{"formula": "NaGe2H2(OH)", "sg": "R-3m, #166", "xc": "r2SCAN+rVV10", "crystallographic density Dx [g/cc]": 3.02, "energy relative to competing phases [meV/atom]": 89, "cohesion energy [eV/atom]": 3.27}
{"formula": "KCa4(BO3)3", "sg": "Amm2", "xc": "DFT-r2SCAN", "crystallographic density Dx [g/cc]": 3.10, "energy relative to competing phases [meV/atom]": 31, "cohesion energy [eV/atom]": 6.13}
{"formula": "Cs2GeF6 (cesium hexafluorogermanate)", "sg": "Fm-3m, #225", "xc": "DFT-r2SCAN", "crystallographic density Dx [g/cc]": 4.14, "energy relative to competing phases [meV/atom]": -65, "cohesion energy [eV/atom]": 4.19, "expt.": "density 4.1 g/cm³ (I1_1)"}
{"formula": "LiBa2ScPb2", "sg": "P-4m2", "xc": "DFT-r2SCAN", "crystallographic density Dx [g/cc]": 6.05, "energy relative to competing phases [meV/atom]": -46, "cohesion energy [eV/atom]": 3.24}
{"formula": "Mg3SnO", "sg": "Pm-3m", "xc": "r2SCAN+rVV10", "crystallographic density Dx [g/cc]": 4.24, "energy relative to competing phases [meV/atom]": 195, "cohesion energy [eV/atom]": 3.53, "electronic density of states at the Fermi level N(EF) [per eV per atom]": 0.08}
{"formula": "YCoNi2B2", "sg": "Cmmm, #65", "xc": "DFT-r2SCAN", "crystallographic density Dx [g/cc]": 7.29, "cohesion energy [eV/atom]": 5.54, "electronic density of states at the Fermi level N(EF) [per eV per atom]": 0.352}
{"formula": "ScI3Cl2", "sg": "C2/c", "xc": "r2SCAN+rVV10", "crystallographic density Dx [g/cc]": 3.62, "cohesion energy [eV/atom]": 3.26}
{"formula": "LiAuSn", "sg": "P63/mmc, #194", "xc": "r2SCAN+rVV10", "crystallographic density Dx [g/cc]": 9.40, "energy relative to competing phases [meV/atom]": 2, "cohesion energy [eV/atom]": 3.38, "electronic density of states at the Fermi level N(EF) [per eV per atom]": 0.24}
{"formula": "1T-VS2", "sg": "P-3m1", "xc": "DFT-r2SCAN", "crystallographic density Dx [g/cc]": 3.45, "energy relative to competing phases [meV/atom]": 31, "cohesion energy [eV/atom]": 4.54, "electronic density of states at the Fermi level N(EF) [per eV per atom]": 0.13}
{"formula": "Rb2Ge2Se5", "sg": "Cmcm, #63", "xc": "r2SCAN+rVV10", "crystallographic density Dx [g/cc]": 3.81, "energy relative to competing phases [meV/atom]": 17, "cohesion energy [eV/atom]": 3.38, "expt.": "Rb2Ge2Se5 (phase not stated): density 4.04 g/cm³ (calculated from X-ray cell)"}
{"formula": "Pd2Be11", "sg": "R3m", "xc": "DFT-r2SCAN", "crystallographic density Dx [g/cc]": 4.46, "energy relative to competing phases [meV/atom]": 31, "cohesion energy [eV/atom]": 4.11, "electronic density of states at the Fermi level N(EF) [per eV per atom]": 0.10}
{"formula": "TiNbC2", "sg": "R-3m, #166", "xc": "DFT-r2SCAN", "crystallographic density Dx [g/cc]": 6.39, "energy relative to competing phases [meV/atom]": 0, "cohesion energy [eV/atom]": 7.43, "electronic density of states at the Fermi level N(EF) [per eV per atom]": 0.30}
{"formula": "rock salt titanium carbide", "sg": "Fm-3m, #225", "xc": "DFT-r2SCAN", "crystallographic density Dx [g/cc]": 4.91, "cohesion energy [eV/atom]": 7.12, "electronic density of states at the Fermi level N(EF) [per eV per atom]": 0.13, "expt.": "density 4.9 g/cm³ (fibre), cohesive energy 1370 kJ/mol (B1)"}
{"formula": "MgB2O4 (magnesium metaborate)", "sg": "R-3, #148", "xc": "DFT-r2SCAN", "crystallographic density Dx [g/cc]": 3.12, "energy relative to competing phases [meV/atom]": 99, "cohesion energy [eV/atom]": 6.30}
{"formula": "Ca3Bi2Si3O12", "sg": "Ia-3d", "xc": "DFT-r2SCAN", "crystallographic density Dx [g/cc]": 5.27, "energy relative to competing phases [meV/atom]": 71, "cohesion energy [eV/atom]": 5.66}
{"formula": "LuCuSi", "sg": "P63mc, #186", "xc": "DFT-r2SCAN", "crystallographic density Dx [g/cc]": 8.63, "cohesion energy [eV/atom]": 4.99, "electronic density of states at the Fermi level N(EF) [per eV per atom]": 0.171}
{"formula": "RbCaI3", "sg": "R-3", "xc": "r2SCAN+rVV10", "crystallographic density Dx [g/cc]": 3.63, "cohesion energy [eV/atom]": 3.25}
{"formula": "CaMg2N2 (calcium magnesium nitride)", "sg": "P-3m1, #164", "xc": "vdW-DF3-opt2", "crystallographic density Dx [g/cc]": 2.97}
{"formula": "ScP3O8F2", "sg": "C2, #5", "xc": "DFT-r2SCAN", "crystallographic density Dx [g/cc]": 1.93, "energy relative to competing phases [meV/atom]": -9, "cohesion energy [eV/atom]": 5.53}
{"formula": "RbScMo2O8", "sg": "P-3m1, #164", "xc": "DFT-r2SCAN", "crystallographic density Dx [g/cc]": 3.38, "cohesion energy [eV/atom]": 5.81}
{"formula": "anti-K2NiF4-type Sr4Sb2O", "xc": "DFT-r2SCAN", "crystallographic density Dx [g/cc]": 4.72, "energy relative to competing phases [meV/atom]": -72, "cohesion energy [eV/atom]": 3.98}
{"formula": "TlBiS2 (thallium bismuth sulfide)", "sg": "P4/nmm, #129", "xc": "r2SCAN+rVV10", "crystallographic density Dx [g/cc]": 7.39, "cohesion energy [eV/atom]": 3.20}
{"formula": "Na2CaHg", "sg": "Pmmn, #59", "xc": "r2SCAN+rVV10", "crystallographic density Dx [g/cc]": 4.07, "energy relative to competing phases [meV/atom]": 111, "cohesion energy [eV/atom]": 1.50, "electronic density of states at the Fermi level N(EF) [per eV per atom]": 0.50}
{"formula": "ordered Ta0.5Nb0.5C", "sg": "R3m, #160", "xc": "DFT-r2SCAN", "crystallographic density Dx [g/cc]": 10.86, "cohesion energy [eV/atom]": 8.02, "electronic density of states at the Fermi level N(EF) [per eV per atom]": 0.065}
{"formula": "RaRh2Si2", "sg": "I4/mmm, #139", "xc": "DFT-r2SCAN", "crystallographic density Dx [g/cc]": 7.47, "energy relative to competing phases [meV/atom]": 6, "cohesion energy [eV/atom]": 5.20, "electronic density of states at the Fermi level N(EF) [per eV per atom]": 0.26}
{"formula": "CaHgC4", "sg": "P6/mmm, #191", "xc": "DFT-r2SCAN", "crystallographic density Dx [g/cc]": 5.56, "energy relative to competing phases [meV/atom]": 17, "cohesion energy [eV/atom]": 5.68, "electronic density of states at the Fermi level N(EF) [per eV per atom]": 0.21}
{"formula": "BiInMoO6", "sg": "Pca21", "xc": "DFT-r2SCAN", "crystallographic density Dx [g/cc]": 7.28, "energy relative to competing phases [meV/atom]": 52, "cohesion energy [eV/atom]": 4.86}
{"formula": "Sr2Cd2As3", "sg": "C2/m", "xc": "r2SCAN+rVV10", "crystallographic density Dx [g/cc]": 5.69, "energy relative to competing phases [meV/atom]": 2, "cohesion energy [eV/atom]": 3.18}
{"formula": "LiSnI3", "sg": "R-3, #148", "xc": "optB86b-vdW", "crystallographic density Dx [g/cc]": 4.69}
{"formula": "LiMgGa4", "sg": "P-6m2, #187", "xc": "DFT-r2SCAN", "crystallographic density Dx [g/cc]": 4.84, "energy relative to competing phases [meV/atom]": -14, "cohesion energy [eV/atom]": 2.68, "electronic density of states at the Fermi level N(EF) [per eV per atom]": 0.23}
{"formula": "Cd7Te6Br2", "sg": "P-4m2, #115", "xc": "r2SCAN+rVV10", "crystallographic density Dx [g/cc]": 5.59, "energy relative to competing phases [meV/atom]": 25, "cohesion energy [eV/atom]": 2.42}
{"formula": "Tl4V2O6(OH)2·H2O", "sg": "C2, #5", "xc": "r2SCAN+rVV10", "crystallographic density Dx [g/cc]": 6.19, "cohesion energy [eV/atom]": 4.43}